DFT results

Q: What does DFT (r2SCAN) give for CdPa2O6 (I41/amd)?
A: The shear modulus is 22 GPa and the Young's modulus is 62 GPa.

Q: What does DFT (r2SCAN) give for Ba5In4Te4S7 (Imm2, #44)?
A: The shear modulus is 16 GPa and the Young's modulus is 42 GPa.

Task: estimate the DFT (r2SCAN) result for LaIrPH (P4/nmm, #129).
Answer: shear modulus 75 GPa and Young's modulus 185 GPa

Q: What does DFT (r2SCAN) give for Rh3Pd3SbAs2 (P-62m, #189)?
A: The shear modulus is 35 GPa and the Young's modulus is 99 GPa.